First-principles data

With LDA on r²SCAN+rVV10 geometries, we obtain for an unsupported 8-cation-layer Hf0.5Zr0.5O2 (100) slab cleaved from the centrosymmetric orthorhombic Pbcn phase (clean slab, Hf and Zr on alternating planes, indexed to a 4.9 × 5.7 × 5.2 Å bulk cell) (remark: not checked against measurements; it may have no barrier to the lower form; only metastable) a surface energy (mean of both faces) of 2.06 J/m2, an energy with respect to the bulk monoclinic (P21/c) phase of 670.8 meV per cation and a size of the vacuum-level shift from one face to the other of 0.00 eV.